| Crystal | Method | Remark | Activation energy for migration of the As–vacancy pair on Cu sites along [1-10] [eV] | Activation energy for migration of the As–vacancy pair on Cu sites along [11-4] [eV] | E_m of the As interstitial/interstitialcy along [1-10] [eV] | E_m of the As interstitial/interstitialcy along [11-4] [eV] |
|---|---|---|---|---|---|---|
| As in fcc Cu: grain-boundary diffusion, Σ9 (221)[1-10] symmetric tilt | DFT (PBEsol) | the same calculation in r2SCAN missed its lab check | 0.49 | 0.59 | 0.37 | 0.48 |